Computed values

* H-terminated Ge(110) (apart from the reaction site), band of the Ge-H stretch of GeH bonded to three Ge (one mode per cell) beside the reacting site before the step GeH4(g) → GeH3* + H* (at two bonded surface atoms (bare Ge and bare Ge)), 1.4 nm² cell: rev-vdW-DF2 average length of the stretching bonds 1.566 Å
* bare Mo(110), band of the C-H stretch of CH3 bonded to three Mo (one mode per cell) at the reacting site before the step Me* → CH2* + H* (earlier: Me is adsorbed alone), 1.1 nm² cell: GGA-PBEsol average length of the stretching bonds 1.127 Å
* alpha-cristobalite SiO2 (101) surface carrying 4.9 × 10¹⁴ single silanols/cm², band of the Si-O stretch of O bonded to Hf and Si (mixed with the Hf-O stretch of O bonded to Hf and Si; one mode per cell) at the reacting site before the step O-Hf(C5H5)(NMe2)2* → O-HfH(C5H5)(NMe2)* + MeN=CH2 (earlier: HfCp(NMe2)3 binds at O-H and loses NMe2 as HNMe2), 1.6 nm² cell: rev-vdW-DF2 average length of the stretching bonds 1.611 Å
* bare Ir(111), band of the symmetric Mo-O stretch of O bonded to Ir and Mo (one mode per cell) at the reacting site before the step MoO2Cl* → MoO2* + Cl* (earlier: MoO2Cl2 dissociates at its bond to Cl), 1.0 nm² cell: r2SCAN+rVV10 average length of the stretching bonds 1.768 Å, Cartesian force constant of the bonded pair projected onto the bond axis 30.5 eV/Å²
* clean Si(001)-2×1, band of the Ge-H stretch of GeH bonded to three Si (one mode per cell) at the reacting site after the step H2O(g) → OH* + H* (at the two atoms of one dimer (bare Si and bare Ge)), 2.4 nm² cell: GGA-PBEsol (remark: the product may have lower forms) average length of the stretching bonds 1.546 Å
* bare Ru(0001) surface, band of the antisymmetric N-C stretch of CH3 bonded to N (mixed with the rock of CH3 bonded to N; one mode per cell) at the reacting site before the step NMe2* → MeN=CH2* + H* (earlier: NMe2 is adsorbed alone), 1.0 nm² cell: GGA-PBEsol average length of the stretching bonds 1.458 Å
* (0001)-oriented β-Si3N4 with 6.0 NH2 and 6.0 NH surface species per nm², band of the symmetric Si-N stretch of NH bonded to two Si (mixed with the motion of the slab's own bonds; one mode per cell) at the reacting site after the step N-H* + SiCl4 → N-SiCl3* + HCl, 1.5 nm² cell: r2SCAN+rVV10 (remark: the product may have lower forms) average length of the stretching bonds 1.725 Å, Cartesian force constant of the bonded pair projected onto the bond axis 18.5 eV/Å²
* OH-covered monoclinic HfO2(-111) (2.3 terminal OH nm⁻², 2.3 bridging OH nm⁻²), band of the antisymmetric Hf-O stretch of O bonded to three Hf and Ru (mixed with the Hf-O stretch of O bonded to two Hf and Ru; the lower in wavenumber of 2 such; 2 modes per cell) at the reacting site after the step O-H* + RuCp2 → O-Ru(C5H5)* + CpH, 1.3 nm² cell: GGA-PBEsol (remark: the product may have lower forms) average length of the stretching bonds 2.203 Å
* amorphous InGaZnO4 with 6.9 OH per nm², band of the Ga-O stretch of OH bonded to Ga (one mode per cell) at the reacting site before the step O-SiH2(NEt2)* + H2O → O-SiH2(OH)* + HNEt2 (earlier: SiH2(NEt2)2 binds at O-H and loses NEt2 as HNEt2), 1.2 nm² cell: GGA-PBEsol (remark: one small patch, and a learned potential made the glass) average length of the stretching bonds 1.832 Å
* hydroxylated α-Al2O3(0001), with 15.3 bridging OH per nm², band of the C-H stretch of CH2 bonded to two C (the lower in wavenumber of 2 such; one mode per cell) at the reacting site after the step Ru(chd)(CO)3 → Ru(chd)(CO)2* + CO (chd = 1,3-cyclohexadiene), 1.4 nm² cell: r2SCAN+rVV10 (remark: the product may have lower forms) average length of the stretching bonds 1.098 Å, Cartesian force constant of the bonded pair projected onto the bond axis 28.3 eV/Å²